Relaxed structures from a DFT study of the gas-phase oxidative addition Ru(acac)2(CO) + CH3OH → RuH(CH3O)(acac)2(CO); acac: acetylacetonate

They can include metastable forms and fragments. Learned potentials proposed many of the starting structures.

A free molecule (12 C, 18 H, 6 O and 1 Ru atoms, singlet), relaxed in ωB97X-D3(BJ):
37
pbc="F F F"
Ru 0.392 0.422 -0.411
C 2.817 0.971 3.079
H 2 1.058 3.813
H 3.627 0.37 3.512
H 3.176 1.987 2.863
C 2.253 0.359 1.82
O 1.459 1.116 1.185
C 2.631 -0.957 1.473
H 3.343 -1.441 2.141
C 2.176 -1.728 0.393
C 2.681 -3.142 0.233
H 3.092 -3.267 -0.779
H 1.828 -3.831 0.329
H 3.444 -3.403 0.978
O 1.343 -1.378 -0.509
C -2.713 3.333 0.002
H -2.097 4.241 -0.072
H -3.662 3.479 -0.53
H -2.92 3.162 1.07
C -1.932 2.152 -0.52
O -0.747 2.075 -0.072
C -2.558 1.262 -1.42
H -3.582 1.506 -1.7
C -2.027 0.086 -1.974
C -2.885 -0.747 -2.895
H -3.851 -0.275 -3.114
H -2.34 -0.93 -3.833
H -3.057 -1.726 -2.421
O -0.865 -0.399 -1.777
C -1.292 -1.623 0.808
H -1.298 -2.153 1.779
H -0.783 -2.268 0.07
H -2.345 -1.506 0.482
O -0.67 -0.375 0.973
C 1.893 0.971 -1.371
O 2.892 1.222 -1.881
H 0.576 1.377 -1.725

The reactants' complex (12 C, 18 H, 6 O and 1 Ru atoms, singlet), relaxed in ωB97X-D3(BJ):
37
pbc="F F F"
Ru 0.398 0.207 -0.16
C 3.492 -2.522 1.084
H 4.295 -1.781 1.222
H 3.909 -3.43 0.628
H 3.096 -2.762 2.083
C 2.392 -1.903 0.252
O 1.862 -0.872 0.768
C 2.05 -2.499 -0.978
H 2.619 -3.384 -1.265
C 1.011 -2.111 -1.847
C 0.744 -2.938 -3.084
H -0.306 -3.269 -3.076
H 1.403 -3.813 -3.159
H 0.878 -2.303 -3.974
O 0.239 -1.113 -1.708
C -0.247 3.111 2.976
H -0.264 2.408 3.822
H -1.009 3.888 3.125
H 0.749 3.58 2.964
C -0.437 2.348 1.684
O 0.339 1.352 1.543
C -1.419 2.784 0.773
H -1.989 3.668 1.059
C -1.769 2.179 -0.453
C -2.899 2.773 -1.264
H -3.396 3.608 -0.753
H -3.635 1.986 -1.489
H -2.496 3.125 -2.226
O -1.235 1.152 -0.968
C 1.571 1.284 -1.026
O 2.317 1.97 -1.572
C -2.354 -1.164 0.621
H -2.848 -2.002 1.137
H -2.847 -0.214 0.88
H -2.407 -1.309 -0.465
O -0.962 -1.134 0.958
H -0.845 -0.899 1.888
